Computed values

We ran rev-vdW-DF2 on the band of the bend of OH bonded to Hf and Si (the lower in wavenumber of 2 such; one mode per cell) at the reacting site before the step Hf-O-H* + SiCl4 → Hf-O-SiCl3* + HCl (earlier: HfCl4 binds at O-H and loses Cl as HCl, then H2O replaces the grafted group's Cl with OH, releasing HCl (three times)) on α-cristobalite SiO2(101) with a single-silanol density of 4.9 nm⁻² (1.6 nm² cell) (remark: not checked against measurements; less sure, as it couples to atoms that were held) and found that its infrared intensity (per cell, field normal to the surface) is 27 km/mol.
When the band of the wag of PH2 bonded to Si (one mode per cell) at the reacting site after the step PH3(g) → PH2* + H* (at the two atoms of one dimer (bare Si and bare Si)) on clean, 2×1-reconstructed (001) face of silicon (2.4 nm² cell) is calculated with DFT-PBEsol (remark: not checked against measurements; the product may have lower forms), the infrared intensity (per cell, field normal to the surface) is 1.2 km/mol.